{"formula": "orthorhombic ZnSnN2", "sg": "Pna21, orthorhombic", "xc": "HSE06", "calculated band gap [eV]": 1.4}
{"formula": "Ba2AgCd2V3O12", "sg": "I41/acd, tetragonal", "xc": "HSE06", "calculated band gap [eV]": 4.2}
{"formula": "SrWON2", "sg": "P31, trigonal", "xc": "HSE06", "calculated band gap [eV]": 1.8}
{"formula": "CsZr4O4(AsO4)3", "sg": "P-42m", "xc": "r2SCAN", "calculated band gap [eV]": 5.1}